Simulation summary

| Crystal | Space group | System | Functional | Calculated band gap E$_g$ [eV] | measured |
|---|---|---|---|---|---|
| Ga$_2$AlB$_3$N$_6$ | Cm | - | HSE06@PBE | 4.29 | - |
| lead tin oxide PbSnO$_2$ | P4mm | two-dimensional (2D) nanosheet, 5L | rev-vdW-DF2 | 0.00 | - |
| InGaSSe | R3m | - | r2SCAN+D4 | 0.97 | - |
| B1 AlN | - | - | LAK | 5.68 | AlN (P63mc): band gap 6.0 eV (direct) |